First-principles data

Task: estimate the r2SCAN result for CaLaIn2 [I4/mmm].
Answer: smallest indium–indium separation d_min 3.06 Å, Ca–In nearest-neighbor distance 3.43 Å and La–In nearest-neighbor distance 3.43 Å

Task: estimate the r2SCAN result for Ca2Ir4SnGe3 [P-4m2].
Answer: Ir–Ge nearest-neighbor distance 2.45 Å, Ir–Sn nearest-neighbor distance 2.58 Å and Ca–Ge nearest-neighbor distance 3.22 Å

Task: estimate the r2SCAN result for orthorhombic NbFeB₃ [Cmcm].
Answer: smallest boron–boron separation d_min 1.77 Å, Fe–B nearest-neighbor distance 2.08 Å and Nb–B nearest-neighbor distance 2.39 Å

Q: What does r2SCAN give for Zr2PdSb3 [P-4m2]?
A: The Pd–Sb nearest-neighbor distance is 2.79 Å and the Zr–Sb nearest-neighbor distance is 2.97 Å.

Q: What does r2SCAN give for Zr3CoCu2 [Cmmm]?
A: The Zr–Co nearest-neighbor distance is 2.76 Å and the Zr–Cu nearest-neighbor distance is 2.81 Å.

Task: estimate the r2SCAN result for Ba3Pt8Sn [R3m].
Answer: smallest platinum–platinum separation d_min 2.72 Å, Pt–Sn nearest-neighbor distance 2.82 Å and Ba–Pt nearest-neighbor distance 3.17 Å

Task: estimate the r2SCAN result for tetragonal CaScGe [P4/nmm].
Answer: Sc–Ge nearest-neighbor distance 2.84 Å and Ca–Ge nearest-neighbor distance 3.12 Å

Task: estimate the r2SCAN+rVV10 result for KCaSbCl6 [P312].
Answer: Sb–Cl nearest-neighbor distance 2.66 Å, Ca–Cl nearest-neighbor distance 2.73 Å and K–Cl nearest-neighbor distance 3.10 Å

Task: estimate the r2SCAN+rVV10 result for tetragonal Cs₄TiS₄ [P4₂/nmc].
Answer: Ti–S nearest-neighbor distance 2.27 Å and Cs–S nearest-neighbor distance 3.50 Å

Q: What does r2SCAN give for orthorhombic Sr₃(BH₄)₃(BO₃) [Cmc2₁]?
A: The H–B nearest-neighbor distance is 1.22 Å, the B–O nearest-neighbor distance is 1.38 Å and the Sr–O nearest-neighbor distance is 2.44 Å.

Task: estimate the r2SCAN result for K2Ag2TeO6 [C2/m].
Answer: Te–O nearest-neighbor distance 1.93 Å, Ag–O nearest-neighbor distance 2.19 Å and K–O nearest-neighbor distance 2.67 Å

Q: What does r2SCAN+rVV10 give for CaBr2·H2O [Pnma]?
A: The O–H nearest-neighbor distance is 0.97 Å, the Ca–O nearest-neighbor distance is 2.49 Å and the H–Br nearest-neighbor distance is 2.60 Å.

Q: What does r2SCAN+rVV10 give for monoclinic Cs₃Bi₂PuS₆ [C2/m]?
A: The Pu–S nearest-neighbor distance is 2.82 Å, the Bi–S nearest-neighbor distance is 2.85 Å and the Cs–S nearest-neighbor distance is 3.46 Å.

Task: estimate the r2SCAN result for orthorhombic Co₂NiPd₆ [Fmmm].
Answer: Co–Pd nearest-neighbor distance 2.61 Å and Ni–Pd nearest-neighbor distance 2.61 Å

Q: What does r2SCAN give for Zr3Ta3N [Fd-3m]?
A: The Zr–N nearest-neighbor distance is 2.35 Å and the smallest tantalum–tantalum separation d_min is 2.73 Å.

Q: What does r2SCAN+U give for tetragonal FeOF [P4₁2₁2]?
A: The Fe–O nearest-neighbor distance is 1.86 Å and the Fe–F nearest-neighbor distance is 2.04 Å.